Calculated properties

Formula & System & Method & Remark & Arrhenius activation energy E$_a$ with the adsorbed state as initial state, T = 250 °C [eV] & lg(k/s⁻¹) for the reaction starting from the adsorbed state, 250 °C & log10 of the back-reaction rate constant in s⁻¹ at 250 °C & log10 of the reaction probability per surface collision at 250 °C \\
\hline
non-crystalline SiO$_2$ with 4.1 surface OH groups per square nanometer & reaction OH* + PhPO3H2 → C6H6O3P* + H2O (PhPO3H2 = phenylphosphonic acid), 1.45 nm² cell, gas at 10 Pa & transition-state theory on HSE06-D3(BJ)//r2SCAN+rVV10 & r2SCAN+rVV10 missed its lab check on sticking probabilities; one patch of a glass that a learned potential made; the slab has a lower form & 0.83 & 4.4 & 7.0 & 0.0 \\